Computed values

tetragonal Ba2Mg2BiSbH2 in P4mm, no. 99, SL with (m, n) = (1, 1) by PET-OMat-S (machine-learned potential) => bulk modulus B0 28 GPa
hexagonal TiNbIr2SiGe in P-6m2, no. 187, SL with (m, n) = (2, 2) by PBEsol => bulk modulus B0 235 GPa
TiMnCo4Sn2 in P4/nmm, 2 + 2 superlattice by PET-OMat-S (machine-learned potential) => bulk modulus B0 159 GPa
monoclinic K2AlRhSeS3 in Cm, no. 8, SL with (m, n) = (1, 1) by PBEsol => bulk modulus B0 61 GPa
cubic Mg-Zr-Ni compound MgZrNi4 in F-43m, no. 216 by PET-OMat-S (machine-learned potential) => bulk modulus B0 150 GPa
tetragonal Ca2Rh2SiGeN2 in P4mm, no. 99, SL with (m, n) = (1, 1) by PET-OMat-S (machine-learned potential) => bulk modulus B0 111 GPa
orthorhombic Nb-Cr compound Nb5Cr in Cmmm, no. 65 by MACE-MPA-0 (machine-learned potential) => bulk modulus B0 186 GPa
trigonal Al2SbAs in P-3m1, no. 164, SL with (m, n) = (2, 2) by PET-OMAD-S (machine-learned potential) => bulk modulus B0 71 GPa
tetragonal Nb2Ti2MoWCo2 in P4mm, no. 99, SL with (m, n) = (1, 1) by PET-OMat-S (machine-learned potential) => bulk modulus B0 181 GPa
orthorhombic Hf-Zr-Ga-Sn compound HfZrGa2Sn4 in Cmme, no. 67, SL with (m, n) = (2, 2) by PET-OMAD-S (machine-learned potential) => bulk modulus B0 91 GPa
tetragonal Sr-Mg-Bi compound SrMgBi in I4/mmm, no. 139 by PET-OMat-S (machine-learned potential) => bulk modulus B0 33 GPa
tetragonal Hf-Cu compound Hf2Cu3 in P4/nmm, no. 129 by SevenNet-0 (machine-learned potential) => bulk modulus B0 140 GPa
tetragonal Pt2Pd2SiGe in P4mm, no. 99, SL with (m, n) = (1, 1) by PET-OMat-S (machine-learned potential) => bulk modulus B0 161 GPa
trigonal cobalt nickel iridium silicide (CoNiIr4Si4) in P-3m1, no. 164, SL with (m, n) = (1, 1) by HSE06 => bulk modulus B0 245 GPa
BaLu2O2 in I4/mmm by SevenNet-0 (machine-learned potential) => bulk modulus B0 47 GPa
NbCoSi in F-43m by PBEsol => bulk modulus B0 210 GPa
tetragonal Mg2Ag2AsP in P4mm, no. 99, SL with (m, n) = (1, 1) by PET-OMAD-S (machine-learned potential) => bulk modulus B0 76 GPa
CaCuBi in F-43m by PBEsol => bulk modulus B0 55 GPa
FeReAu2Ga4 in Pmm2, 1 + 1 superlattice by PET-OMat-S (machine-learned potential) => bulk modulus B0 127 GPa
orthorhombic CsAuSeS in Pmc21, no. 26, SL with (m, n) = (2, 2) by MACE-MPA-0 (machine-learned potential) => bulk modulus B0 19 GPa
tetragonal calcium rhodium silicide (CaRhSi) in P4/nmm, no. 129 by PET-OMat-S (machine-learned potential) => bulk modulus B0 61 GPa
orthorhombic Ti6SnGeN2 in Amm2, no. 38, SL with (m, n) = (1, 1) by PBEsol => bulk modulus B0 163 GPa
Ni2MnFe in P4/mmm, 1 + 1 superlattice by MEAM (force field) (remark: not the ground state) => bulk modulus B0 169 GPa
monoclinic Pd2Pb2SeS in P21, no. 4, SL with (m, n) = (4, 4) by MACE-MPA-0 (machine-learned potential) => bulk modulus B0 59 GPa